Task: estimate the r²SCAN result for the (100) surface of Zr2AuGe2 in P4/mbm (13.6 Å film).
Answer: work function Φ 3.55 eV

Task: estimate the HSE06 result for a (110) slab of tetragonal Fe8Zn in I4/mmm, tetragonal (11.9 Å thin film).
Answer: work function Φ 4.60 eV

Task: estimate the HSE06 result for a (10-10) slab of trigonal TiPd7Cu4 in P-3m1, trigonal (11.1 Å thin film) (remark: doubtful: the cell's symmetry or starting geometry may have kept it from a lower structure).
Answer: work function Φ 4.73 eV

Q: What does HSE06 give for a slab cut parallel to the (110) plane of Mn2FeGe (approximately 8 Å thick) (remark: doubtful)?
A: The work function Φ is 4.27 eV.